Calculated properties

Crystal  Case  Functional  Remark  Average O 1s XPS binding-energy shift (initial-state approximation, referenced to the same atoms without the defect) [eV]
amorphous oxide of Ga and Zn in the atomic ratio 1:5  11 O atoms (those within 4 Å of the defect) at interstitial H (charge -1; as H on metal; nearest metals Zn at 1.6 Å, Zn at 1.8 Å, Zn at 3.0 Å, Zn at 3.0 Å and Zn at 3.2 Å)  r2SCAN meta-GGA  not checked against measurements; a learned potential made the glass; usually not the lowest form at this charge; without the cell's charged background, about 0.2 eV higher per unit of positive charge  -0.20
amorphous phase of In-Ga-Zn-O with 10:1:1 cation stoichiometry  11 O atoms (those within 4 Å of the defect) at an O vacancy (charge 0; the missing O was bonded to 4 In; nearest metals In at 1.5 Å, In at 1.9 Å, In at 2.4 Å, In at 2.6 Å and In at 3.7 Å)  r2SCAN meta-GGA  not checked against measurements; a learned potential made the glass; includes a lasting rearrangement of the glass  0.17